Calculations on Bi$_3$SbS$_6$ (Pm, #6) with r²SCAN+rVV10 yield a bulk modulus of 35 GPa.

With r²SCAN, we obtain for Ti$_8$C$_7$ (P4$_3$32, #212) a net magnetic moment of 0.0 μB per atom.

Calculations on NbMoC (P4/nmm, #129) with r²SCAN yield a density of 8.55 g/cm³, an energy above competing phases of 20 meV/atom, a cohesive energy of 6.99 eV/atom and a states at Fermi level of 0.53 per eV per atom.

With r²SCAN+D4, we obtain for Sb(TeO$_3$)Cl (Pnma, #62) a shear modulus of 12 GPa and a Young's modulus of 32 GPa.

Calculations on fluorite-type magnesium fluoride with r²SCAN yield a formation energy of -3.7 eV per atom. In experiments on MgF2 (P42/mnm), the formation enthalpy is -1127.7 kJ/mol (298 K).

With HSE, we obtain for Mg$_5$Bi$_2$Te$_2$ (P$\bar{4}$m2, #115) a computed band gap of 1.6 eV.

Calculations on KNa$_3$Sn$_4$O$_4$F$_{12}$ (Pmc2$_1$, #26) with r²SCAN yield a hole self-trapping energy of 1.52 eV and a depth of the self-trapped hole's level of 3.25 eV.

With r²SCAN, we obtain for MnSi2 (Fddd) a bulk modulus of 169 GPa.